First-principles data

initially bare cubic TaN(100), then modified (N replaced by O: 5.2 per nm²), recoil ejection of N from the surface, T = 0 K, cell area A = 0.77 nm², E_recoil = 11.41 eV, outward and ⊥ surface, N bound to 4 substrate Ta atoms, height −2.38 Å relative to the topmost atom, single trajectory; r2SCAN molecular dynamics; ΔE_pot(t = 54.76 fs): 8.48 eV; ΔE_pot(t = 70.9 fs): 8.81 eV; ΔE_pot(t = 85.61 fs): 8.52 eV; ΔE_pot(t = 102.33 fs): 8.50 eV
CH₂OH_ad on the rhodium (211) facet already bearing Cp ligands at a surface density of 1.7 nm⁻², cell cross-section 1.78 nm^2; rev-vdW-DF2 (remark: this method missed its lab check on clean surfaces; the search may have missed a lower arrangement of the layer; the clean surface's cell may differ in width); change in adsorbate binding energy from the clean surface (positive = weakened, negative = strengthened): 0.10 eV
α-Al₂O₃ (R3̄c, No. 167), Zn-Hf pair (Zn_Al–Hf_Al), charge +1, spin 1/2, about C1 symmetry, nucleus: Zn with 6 O at 1.91 to 2.19 Å, part of the defect, 1.95 Å from the atom with the most spin; DD-PBE0 on HSE06 geometries (remark: HSE06, which gave the structure, may spread the hole too far; the isotropic part lacks core polarization); a_iso(⁶⁷Zn): -76.2 MHz; ⁶⁷Zn dipolar hyperfine coupling T (A∥ = a_iso + 2T): 15.6 MHz
SiH₃SiH₂ adsorbed on Ni/Si-terminated NiSi(111) precovered with 1.9 ethylcyclopentadienyl groups per square nanometre, cell cross-section 1.54 nm^2; optB88-vdW//rev-vdW-DF2 (remark: the same calculation in rev-vdW-DF2 missed its lab check on clean surfaces; the clean surface's cell may differ in width); change in adsorbate binding energy from the clean surface (positive = weakened, negative = strengthened): -0.10 eV
amorphous GeS2, one NH3 molecule, at one cell's bottleneck, in a ring of 9 Ge and 9 S atoms, centred 2.21 Å from the nearest atom of the undisturbed glass, closest contact N to Ge 2.17 Å; rev-vdW-DF2 on r2SCAN+rVV10 geometries (remark: not checked against measurements; a learned potential made the glass; a lower path may be missing; the top is approximate, as no saddle converged); Ea for permeation (highest transition state on the easiest route through the glass vs. the free gas): -0.17 eV; diffusion energy barrier ΔE_diff (top of the easiest pathway through the glass, with the lowest-energy site as zero): 0.90 eV
HfO₂(1̄11) (monoclinic, hydroxylated, terminal OH 2.3/nm², bridging OH 2.3/nm²), band of the bend of OH bonded to two Hf (the higher in wavenumber of 2 such; 2 modes per cell) at the reacting site before the step O-H* + MoF6 → O-MoF5* + HF, supercell cross-section 1.3 nm²; DFT (PBEsol) (remark: not checked against measurements; other bonds also changed, which the equation doesn't show); infrared intensity I⊥ (per cell, field perpendicular to the surface plane): 0.7 km/mol
amorphous In-Zn oxide (In:Zn = 1:5), Zn atom (bonded to 4 O; 3.98 Å from the defect) at interstitial H (charge +1; as a hydroxyl; nearest metals Zn at 2.4 Å, Zn at 2.4 Å, Zn at 2.6 Å, Zn at 2.6 Å and In at 2.7 Å); r2SCAN meta-GGA (remark: not checked against measurements; a learned potential made the glass; without the cell's charged background, about 0.2 eV higher per unit of positive charge; with the core hole its sign may differ); initial-state ΔBE(Zn 1s) vs. the Zn mean in the defect-free film: 0.07 eV; ΔEB(Zn 1s, initial state) with respect to the same site in the defect-free cell: 0.01 eV
amorphous Ga-Zn mixed oxide with a molar Ga-to-Zn ratio of 2:1, Zn atom (bonded to 4 O; 3.37 Å from the defect) at an O vacancy holding one H (charge -1; as H on metal; the missing O was bonded to 2 Ga and 1 Zn; nearest metals Ga at 1.6 Å, Zn at 1.8 Å, Ga at 3.1 Å, Zn at 3.4 Å and Ga at 3.5 Å); r2SCAN meta-GGA (remark: not checked against measurements; a learned potential made the glass; metals trap two of the electrons; without the cell's charged background, about 0.2 eV higher per unit of positive charge; with the core hole its sign may differ); initial-state ΔBE(Zn 1s) vs. the Zn mean in the defect-free film: -0.25 eV; ΔEB(Zn 1s, initial state) with respect to the same site in the defect-free cell: -0.08 eV
single H trapped at an O vacancy in amorphous Ga–Sn–O with an Ga:Sn cation ratio of 1:1; HSE06 (relaxed in HSE06) (remark: a learned potential made the glass; not checked against measurements); σ(Em,min) over sites, metal-bound H → OH, q = +1: 0.21 eV
GaSb, Mg in an interstitial position (Mgᵢ), defect charge +2, concentration 1e20 cm⁻³, carrier-phonon scattering not included; PBEsol (partly with r2SCAN force constants) + T-matrix and Boltzmann transport (remark: the same calculation in r2SCAN missed its lab check on dopants that give free carriers; the defect's scattering is probably a little low; the host's gap nearly or wholly closes in this functional); κ_lat(200 K): 35.2 W/(m·K); κ_lat(400 K): 17.1 W/(m·K); κ_lat(600 K): 10.6 W/(m·K)
an O vacancy with added N near the interface of amorphous Al2O3 on bixbyite In2O3(001), 7.3 Å into the bixbyite In2O3 from interface 1; TASK (remark: one site in one model; the defect moves or rebonds away from this site; an unsure charge correction; the same calculation in HSE06 missed its lab check); ε(+5/+4) relative to the valence band maximum of bixbyite In₂O₃: 0.00 eV; ε(+4/+2) relative to the valence band maximum of bixbyite In₂O₃: 0.44 eV
amorphous phase of In-Ga-Zn-O with 1:4:1 cation stoichiometry, Ga atom (bonded to 5 O; 3.52 Å from the defect) at an O vacancy (charge +2; the missing O was bonded to 1 In, 2 Ga and 1 Zn; nearest metals Ga at 1.9 Å, Zn at 2.2 Å, In at 2.3 Å, Ga at 2.4 Å and Ga at 3.5 Å); LAK on r2SCAN geometries (remark: such values missed their lab check; a learned potential made the glass; includes a lasting rearrangement of the glass); gallium-71 quadrupolar coupling C_Q: 24.5 MHz